Calculated properties

## orthorhombic ordered In0.25Al0.75P0.25As0.75 (space group Pmm2, No. 25), -1% uniaxial strain along [010]
PET-MAD-S 1.6 (machine-learned potential) results
strain energy per atom: 0.726 meV atom⁻¹
longitudinal stress in uniaxial tension (+) or compression (−): -1.002 GPa

## TiSnPtS6 (space group P3m1), +5.4% shear strain between [1-100] and [11-20]
r²SCAN+D3(BJ) results
strain energy per atom: 11.19 meV atom⁻¹
shear stress σs: 3.234 GPa

## rhombohedral In7N2P4As (space group R3m, No. 160), -0.75% uniaxial strain along [11-20]
HISS results
strain energy per atom: 0.203 meV atom⁻¹
longitudinal stress in uniaxial tension (+) or compression (−): -0.772 GPa

## cubic RbTaF6 (rubidium hexafluorotantalate) (space group Fm-3m, No. 225), +1% uniaxial strain along [111]
PBEsol results
strain energy per atom: 0.032 meV atom⁻¹
longitudinal stress in uniaxial tension (+) or compression (−): 0.040 GPa